Calculated properties

Formula	Method	Remark	log10 doping limit (cm⁻³)
crystal of SnSe grown at anion share 1 and a temperature of 700 °C, with sodium doping of 10^20.3 per cm³	r2SCAN	in holes, at the solubility limit	20.68
4H-SiC, doped with 10^18.5 cm⁻³ B, grown at 1500 °C with anion share 1 and 10^0 bar of hydrogen	r2SCAN	hydrogen from H2 or its compound with the anion, whichever gives it the lower chemical potential; in holes, at the solubility limit	18.01